compound; symmetry; system; theory; remark; result
Ag₃SbS₄; Pmn2₁; (100) face, AgS-terminated, with AgSbS₂ beneath, from the bulk band edges; r2SCAN; -; electron affinity χ 5.27 eV
minrecordite (CaZn(CO₃)₂); -; substitutional lanthanum on the calcium site; DD-RSH-CAM; -; "transition level ε(+/-) measured from the VBM 7.25 eV; transition level ε(+/-) measured down from the CBM 1.72 eV"
B8 barium oxide; -; oxygen-site vacancy; HSE06; further charges may be stable; "transition level ε(2+/+) measured from the VBM 2.15 eV; transition level ε(2+/+) measured down from the CBM 1.66 eV; transition level ε(+/0) measured from the VBM 3.34 eV; transition level ε(+/0) measured down from the CBM 0.47 eV"
HfVO₄; I4₁md; (100) face, O-terminated, with O and Hf₂V₂O₄ beneath; r²SCAN+U; -; calculated E_gap at the surface 0.47 eV
Tl3IrF7; Cm; -; r²SCAN+rVV10; -; "nearest-neighbour bond length d(Ir–F) 1.92 angstrom; nearest-neighbour bond length d(Tl–F) 2.35 angstrom"
ScGeSbO₆; P4₂nm; hydrogen interstitial defect, defect formation energy minimized over growth conditions; r²SCAN with HSE06 band edges; further charges may be stable; "defect formation energy ΔHD,q (q = +1, EF = EV) -1.86 eV; defect formation energy ΔHD,q (q = -1, EF = EV) 5.32 eV"
AlₓRh₁₋ₓP (x = 0.933); F4̄3m; configurationally random alloy; r2SCAN; -; "average first-neighbour Al–P interatomic distance 2.37 angstrom; average first-neighbour Rh–P interatomic distance 2.29 angstrom"
LaTi₂O₅; Pmmn; (011) face, O-terminated, with La beneath; r2SCAN; -; work function φ 3.21 eV
Nowotny–Juza lithium zinc nitride; -; (311) face, Li-terminated, with N beneath and, on the other side, Zn-terminated, with N beneath; r2SCAN; -; "mean E_surf 1.61 J/m2; tensile surface stress averaged over both faces and all in-plane directions -0.6 N/m"
dolomite-type MgSn(BO₃)₂; -; substitutional antimony on the tin site; r²SCAN with HSE06 band edges; -; "transition level ε(+/-) measured from the VBM 4.05 eV; transition level ε(+/-) measured down from the CBM 1.79 eV"
Sr3Ga3SbSi2O14; P321; interstitial H; r²SCAN with HSE06 band edges; -; "number of unpaired spins in charge state +1 0.00; number of unpaired spins in charge state 0 1; number of unpaired spins in charge state -1 0.00"
TaCoP; Pnma; (210) face, P-terminated, with Ta beneath; r2SCAN; -; Co magnetic moment (topmost sites, within atomic spheres) 1.00 Bohr magnetons
BaMn2P2; I4/mmm; (101) surface, ending in P over Mn; r2SCAN; -; outward shift δz of outer P atoms with respect to mid-slab -0.11 angstrom
Ti₄SiC₂; Cmcm; -; r2SCAN; -; volume 12.7 A^3/atom
CaScO(BO3); Pnma; (210) surface, ending in 3 O over OB; r2SCAN; -; "offset of occupied surface levels above the VB edge 0.13 eV; half the trace of the surface stress tensor (tensile positive) 0.8 N/m"
Na₃Tm₂InSe₆; C2/m; substitutional europium on the sodium site, 4g site at (0, 0.33, 0); r²SCAN+rVV10 with HSE06 band edges; further charges may be stable; "zero-phonon energy for electron capture at a centre of charge +2 1.63 eV; Franck–Condon shift for electron capture at charge +2 0.16 eV; luminescence peak if a centre of charge +2 captures an electron radiatively 1.47 eV; luminescence band width at room temperature for capture of an electron by the defect with charge +2 0.22 eV"
Cu₂Zn₀.₅Mn₀.₅SiSe₄; Pmn2₁; configurationally random alloy; r2SCAN; -; "alloy formation energy relative to the end members 0.5 meV/atom; regular-solution interaction parameter 0.015 eV per shared site; net spin magnetic moment per atom 0.00 μB/atom; ρ 5.15 g/cm3; excess volume over the linear Vegard interpolation between end members 0.0 %"
Cs₃ZnH₅; I4/mcm; substitutional strontium on the cesium site, Wyckoff site 8h, x = 0.18, y = 0.68, z = 0; HSE06; -; "transition level ε(+/0) measured from the VBM 3.61 eV; transition level ε(+/0) measured down from the CBM 0.10 eV; transition level ε(0/-) measured from the VBM 3.64 eV; transition level ε(0/-) measured down from the CBM 0.06 eV"
Ca4TiN4; P-1; Ca vacancy, site 2i at 0.26 0.77 0.52; r²SCAN with HSE06 band edges; -; "transition level ε(-/2-) measured from the VBM 0.71 eV; transition level ε(-/2-) measured down from the CBM 1.77 eV"
BiSnSbO₆; P3̄1c; antimony-site vacancy; r²SCAN with HSE06 band edges; -; "number of unpaired spins in charge state +2 1; number of unpaired spins in charge state 0 1; number of unpaired spins in charge state -2 1; number of unpaired spins in charge state -3 0.00; number of unpaired spins in charge state -5 0.00"
ZnTiN₂ (zinc titanium nitride); Pna2₁; (010) face, ZnTiN₂-terminated, with ZnTiN₂, pattern: 2 of 2 that end so beneath; r2SCAN; -; "offset of occupied surface levels above the VB edge 0.18 eV; energy of the lowest unoccupied surface state below the CBM 0.36 eV; half the trace of the surface stress tensor (tensile positive) 0.4 N/m"
Ca₆Se₅S; C2/m; (010) face, Ca₂Se₂-terminated, with Ca₂SeS beneath, from the bulk band edges; r²SCAN+rVV10; -; electron affinity χ 2.73 eV
CsScMo₂O₈ (cesium scandium molybdate); P3̄m1; substitutional fluorine on the oxygen site, 2d site at (1/3, 2/3, 0.06), at the chemical potential limit minimizing the defect formation energy; r²SCAN with HSE06 band edges; further charges may be stable; "defect formation energy ΔHD,q (q = +1, EF = EV) -2.40 eV; defect formation energy ΔHD,q (q = 0, EF = EV) 1.57 eV"
ordered Cd₀.₂₅Zn₀.₇₅Se; P4̄3m; substitutional lithium on the zinc site, defect formation energy minimized over growth conditions; r²SCAN with HSE06 band edges; further charges may be stable; "defect formation energy ΔHD,q (q = +1, EF = EV) 1.49 eV; defect formation energy ΔHD,q (q = 0, EF = EV) 0.98 eV; defect formation energy ΔHD,q (q = -1, EF = EV) 1.13 eV"